Simulation summary

When Ta$_2$MoSe$_2$S$_4$ (space group P3m1) is calculated with HSE06 hybrid DFT, the calculated bandgap energy is 0.00 eV.

We ran r2SCAN meta-GGA on Hg2VO3(AsO4) (space group Cm) and found that its calculated bandgap energy is 1.96 eV.

When CeAgNSe (space group P4/nmm) is calculated with HSE06 hybrid DFT, the calculated bandgap energy is 1.58 eV.

We ran HSE06 hybrid DFT on Cs$_3$LiHg$_2$F$_9$ (space group P$\bar{3}$m1) and found that its calculated bandgap energy is 0.00 eV.

When Ba$_4$Au$_3$ (space group C2/m) is calculated with r2SCAN meta-GGA, the calculated bandgap energy is 0.00 eV.

We ran HSE06 hybrid DFT on CsK$_2$HgF$_6$ (space group P2$_1$/c) and found that its calculated bandgap energy is 1.66 eV.

We ran HSE06 hybrid DFT on BaSrTiSe4 (space group P21/m) and found that its calculated bandgap energy is 2.57 eV.

We ran HSE06 hybrid DFT on UZrS$_4$ (space group C2/m) and found that its calculated bandgap energy is 1.58 eV.

We ran r2SCAN meta-GGA on YZnF6 (space group Fm-3m) and found that its calculated bandgap energy is 0.00 eV.

We ran HSE06 hybrid DFT on RbCeHgSe3 (space group Cmcm) and found that its calculated bandgap energy is 2.29 eV.

We ran HSE06 hybrid DFT on CuMg3Cl8 (space group C2/m) and found that its calculated bandgap energy is 2.76 eV.

We ran HSE06 hybrid DFT on YTaO4 (space group P21/c) and found that its calculated bandgap energy is 4.30 eV. Experimentally, YTaO4 (phase not stated) has an optical gap of 5.0 eV (luminescence excitation spectrum).